Simulation summary

β′-MoO3 [P21/c] by r2SCAN => electron density of states mass 1.3 m_e, effective density of conduction states at 300 K 3.9e+19 per cm³, distance to the next conduction band 0.00 eV, hole mass 2.7 m_e, hole density of states mass 7.3 m_e, effective density of valence states at 300 K 4.9e+20 per cm³
CsRb2TlBr4 [P2/m] by r2SCAN+rVV10 => elastic constant (C11) 25.7 GPa, elastic constant (C12) 9.3 GPa, elastic constant (C13) 14.8 GPa, elastic constant (C22) 25.4 GPa, elastic constant (C23) 14.8 GPa, elastic constant (C33) 20.7 GPa
tetragonal MgPt$_{12}$Y$_3$ [P4/mmm, no. 123] by r2SCAN => electrons per atom (filled shells, Y 4d) 2.2, band centre from the Fermi level (filled shells, Y 4d) -3.38 eV, electrons per atom (filled shells, Pt 5d) 9.0, band centre from the Fermi level (filled shells, Pt 5d) -3.09 eV
SnTaS3 [Pnma] by r2SCAN+rVV10 => absorption of a small sphere in water (400 to 700 nm) 16 μm²/μm³, absorption of a small sphere in water (700 to 1350 nm) 3.8 μm²/μm³
orthorhombic CuGa$_2$Sc [Cmcm, no. 63] by r2SCAN => states at the Fermi level per eV per atom of its element (Sc 3d) 0.94, states at the Fermi level per eV per atom of its element (Cu 3d) 0.12, states at the Fermi level per eV per atom of its element (Ga 4s) 0.030, states at the Fermi level per eV per atom of its element (Ga 4p) 0.25
tetragonal BaBr$_4$Mn [I4$_1$/amd, no. 141] by r2SCAN+U+rVV10 => volume 38.2 Å³/atom
orthorhombic CaGe$_4$Ir$_2$Y [Immm, no. 71] by r2SCAN => colour CIELAB (L*) 72, colour CIELAB (a*) 3, colour CIELAB (b*) 1, colour CIELAB (C*) 3
triclinic C$_{32}$H$_{30}$Cu$_2$N$_6$O$_6$ [P$\bar{1}$, no. 2] by r2SCAN+rVV10 => mean Bader charge (N) -1.31 e, mean Bader charge (H) 0.10 e, mean Bader charge (Cu) 1.12 e, mean Bader charge (C) 0.32 e, mean Bader charge (O) -1.25 e